Computed values

According to BEEF-vdW, Ti2Fe2Rh2ZnAl (P-4m2, tetragonal) has a total magnetic moment per atom of 0.04 Bohr magnetons per atom.
At the WC level, NiAu (R-3m, rhombohedral) shows a total magnetic moment per atom of 0.21 Bohr magnetons per atom.
According to PBEsol, Co8Ni (I4/mmm, tetragonal) has a total magnetic moment per atom of 1.50 Bohr magnetons per atom.
According to LDA, Ti4CrN4 (I4/m, tetragonal) (ε_biax = +3.6% in the (001) plane) has a total magnetic moment per atom of 0.20 Bohr magnetons per atom.
According to EV93, Y2Mn3FeSi4 (P-4m2, tetragonal) has a total magnetic moment per atom of 0.64 Bohr magnetons per atom.
According to r²SCAN, Rb2CuNiCl6 (P-3m1, trigonal) (ε_biax = +2% in the (0001) plane) (remark: doubtful) has a total magnetic moment per atom of 0.30 Bohr magnetons per atom.
According to r²SCAN, Sc3Co2Ga (P4/mmm, tetragonal) (FM spin arrangement) has a total magnetic moment per atom of 0.16 Bohr magnetons per atom.
According to r2SCAN+rVV10, LiLa2RuO6 (P2_1/c, monoclinic) (ε_biax = +2.4% in the (001) plane) has a total magnetic moment per atom of 0.30 Bohr magnetons per atom.
At the PBEsol level, FeNi9Zn2 (P4/mmm) shows a total magnetic moment per atom of 0.51 Bohr magnetons per atom.
At the vdW-DF-cx level, FeCoPt (Pnma, orthorhombic) shows a total magnetic moment per atom of 1.56 Bohr magnetons per atom.
According to HSE12, Ni7Al (I4/mmm, tetragonal) (remark: doubtful: the cell isn't fully relaxed) has a total magnetic moment per atom of 0.68 Bohr magnetons per atom.
At the HSE06 level, CrHgO2 (R-3m, rhombohedral) (parallel spins) shows a total magnetic moment per atom of 0.57 Bohr magnetons per atom.
According to PBEsol, La4Ni3PtO10 (P-1, triclinic) (ε_biax = -2% in the (001) plane) has a total magnetic moment per atom of 0.16 Bohr magnetons per atom.
According to PBEsol+SOC, NaIn2TiCl6 (R-3, rhombohedral) has a total magnetic moment per atom of 0.10 Bohr magnetons per atom.
According to PBEsol, VCu3 (Pm-3m, cubic) has a total magnetic moment per atom of 0.75 Bohr magnetons per atom.
At the vdW-DF-C09 level, Ag2MoBr6 (R-3) shows a total magnetic moment per atom of 0.22 Bohr magnetons per atom.
At the optB86b-vdW level, MnRu (Imma) (on the lattice of VRu) shows a total magnetic moment per atom of 1.57 Bohr magnetons per atom.
At the r²SCAN level, SrRuTeO6 (P312) (-0.75% biaxial strain in the (0001) plane) shows a total magnetic moment per atom of 0.22 Bohr magnetons per atom.
According to rev-vdW-DF2+U, CrBrI2 (Amm2, orthorhombic) (remark: not the ground state) has a total magnetic moment per atom of 0.75 Bohr magnetons per atom.
At the BEEF-vdW level, NaHoO2 (R-3m) shows a total magnetic moment per atom of 1.00 Bohr magnetons per atom.
At the PBEsol level, Co2Pd2Cu (I4mm, tetragonal) shows a total magnetic moment per atom of 0.75 Bohr magnetons per atom.
At the HSE06 level, NiPt2Cu3 (Pmmm) shows a total magnetic moment per atom of 0.26 Bohr magnetons per atom.
At the HISS level, TaVZr2Se8 (P-1, triclinic) shows a total magnetic moment per atom of 0.17 Bohr magnetons per atom.
At the r²SCAN level, Lu2IrCo (P4/mmm, tetragonal) shows a total magnetic moment per atom of 0.14 Bohr magnetons per atom.
According to HSE03, FeCoPd4Ni10 (C2/m, monoclinic) (+0.5% strain applied along the [010] axis) has a total magnetic moment per atom of 0.92 Bohr magnetons per atom.
According to HSE06, MnFe5CoGe (Pm, monoclinic) has a total magnetic moment per atom of 2.35 Bohr magnetons per atom.
According to OFR2, PbVS3 (Cmc2_1, orthorhombic) has a total magnetic moment per atom of 0.20 Bohr magnetons per atom.
At the PBEsol level, TiFeRhGe (F-43m, cubic) (keeping the MnFeRhGe lattice) shows a total magnetic moment per atom of 0.25 Bohr magnetons per atom.
At the r²SCAN level, Ta4TiCrFe2 (P4/mmm, tetragonal) (remark: doubtful) shows a total magnetic moment per atom of 0.09 Bohr magnetons per atom.
According to rev-vdW-DF2, MnS6F2 (C2/m, monoclinic) (FM spin arrangement) has a total magnetic moment per atom of 0.56 Bohr magnetons per atom.
At the HSE06 level, HfZr2CrC4 (P1, triclinic) (Cm ordering) shows a total magnetic moment per atom of 0.26 Bohr magnetons per atom.
At the AM05 level, Hf4Ta4MnFe7 (P-43m, cubic) shows a total magnetic moment per atom of 0.17 Bohr magnetons per atom.